tetragonal Nb-Rh-Zn compound Nb8Rh23Zn (No. 123)
functional: r2SCAN meta-GGA
density: 11.40 g/cm^3
E_hull (compound itself excluded from the hull): 20 meV/atom
E_coh per atom: 6.13 eV atom⁻¹
density of states at the Fermi level: 0.64 per eV per atom

monoclinic Tl2Zr3Te6 (thallium zirconium telluride) (No. 12), neutral Zr vacancy, Zr-rich growth conditions
functional: r2SCAN+rVV10
ΔEf: 1.92 eV

ScNiRh (Imma)
functional: r2SCAN meta-GGA
formation enthalpy: -0.64 eV atom⁻¹

orthorhombic Sr-Y-Ni compound SrYNi (No. 63)
functional: r2SCAN meta-GGA
bulk modulus K: 29 GPa

rhombohedral Tl4SrCl6 (thallium strontium chloride) (No. 167)
functional: r2SCAN+rVV10
net magnetic moment μ: 0.00 μB/atom

triclinic Cs2PbO2 (cesium lead oxide) (No. 2)
functional: r2SCAN+rVV10
V/N: 27.8 Å³ per atom

Er3Co2Ga9 (Immm)
functional: r2SCAN meta-GGA
bulk modulus K: 101 GPa

PbZrO3 (Pbam), interstitial P
functional: the study of a defect (r2SCAN, against HSE06's band edges)
ΔEf of the defect at midgap under optimal growth conditions for its formation: 4.84 eV
interstitial formation energy at mid-gap (elemental reference): 1.30 eV

cubic PtZnGe (platinum zinc germanide) (No. 216), (111) surface plane
functional: r2SCAN meta-GGA
surface energy per unit area: 0.90 J m⁻²

tetragonal Yb-Au compound YbAu4 (No. 87)
functional: r2SCAN+rVV10
net magnetic moment μ: 0.00 μB/atom

Ca8Zn7SnO16 (Cm)
functional: r2SCANh
V/N: 12.3 Å³ per atom

niobium indium carbide MAX phase (No. 194)
functional: r2SCAN meta-GGA
rigidity modulus: 104 GPa
elastic modulus (E): 259 GPa

wurtzite-derived Mg2PN3
functional: a calculation of effective masses (r2SCAN on HSE06's structure, without spin-orbit coupling)
electron effective mass for density of states calculations: 0.40 m0
hole DOS mass: 2.36 m0
avg. mh*: 1.27 m0
minimum interband spacing to the next-higher band over near-edge electron states: 0.79 eV
electron effective mass in the lightest direction: 0.38 m0
heaviest principal electron mass: 0.45 m0

monoclinic Ho5Rh2O12 (holmium rhodium oxide) (No. 12)
functional: r2SCAN meta-GGA
formation enthalpy: -2.92 eV atom⁻¹

rhombohedral NiGe(BO3)2 (No. 148)
functional: HSE06 hybrid DFT
remark: the magnetic order is undecided
net magnetic moment μ: 0.20 μB/atom

TiWNi6 (Pmm2)
functional: r2SCAN meta-GGA
density: 10.53 g/cm^3
E_hull (compound itself excluded from the hull): 14 meV/atom
E_coh per atom: 5.32 eV atom⁻¹
density of states at the Fermi level: 0.71 per eV per atom

orthorhombic Ba-Cu-Sn compound Ba2CuSn3 (No. 69)
functional: r2SCAN meta-GGA
formation enthalpy: -0.63 eV atom⁻¹

orthorhombic RbSm2CuSe4 (rubidium samarium copper selenide) (No. 63)
functional: HSE06 hybrid DFT
remark: 4f levels left out
calculated bandgap: 1.64 eV

orthorhombic KSc4S6 (potassium scandium sulfide) (No. 63)
functional: r2SCAN+rVV10
V/N: 20.7 Å³ per atom

orthorhombic Sc4TlS2 (scandium thallium sulfide) (No. 63)
functional: r2SCAN meta-GGA
V/N: 20.6 Å³ per atom

Ti3IrO (Cmcm)
functional: r2SCAN meta-GGA
net magnetic moment μ: 0.00 μB/atom

B2 ScPt (Pm-3m)
functional: r2SCAN meta-GGA
bulk modulus K: 151 GPa

monoclinic Au-Sn compound Au5Sn2 (No. 12)
functional: r2SCAN meta-GGA
bulk modulus K: 97 GPa

Nd2MnN3 (Immm)
functional: r2SCAN meta-GGA
remark: 4f levels left out
calculated bandgap: 0.10 eV